DFT results

monoclinic TiZrO₄ in P2/c, #13 by PBE => mean electronic relative permittivity 5.435, long-wavelength refractive index (mean over directions) 2.331; vs expt.: TiZrO4 (Pbcn): refractive index 2.2 (film, at 500 nm)
tetragonal AlKF₄ in P4/mbm, #127 by LDA (remark: doubtful: it includes the strain energy of another functional's geometry) => energy of formation -3.65 eV/atom
R-Nb₂O₅(100) slab, 19.3-Å-thick slab by PBEsol => surface energy 0.72 J/m2
rhombohedral HfMgO₃ in R-3, #148 by HSEsol => theoretical band gap 6.65 eV
NiCu2 in Fm-3m, Co substituting for Ni, 1 in 8 by PBEsol (remark: doubtful: it includes the strain energy of another functional's geometry) => substitution energy 0.76 eV
trigonal CrNaS₂(11-20) slab in P-3m1, #164, 7.0-Å-thick slab by PBE+U => net moment 0.75 μB/atom
ZrGeO4 in Cmmm by PBEsol => bulk modulus 218 GPa; vs expt.: ZrGeO4 (I41/a): bulk modulus 238 GPa
orthorhombic NiCo₂Ti₃Si₃(110) slab in Amm2, #38, 6.9-Å-thick slab by PBE => theoretical band gap 0.00 eV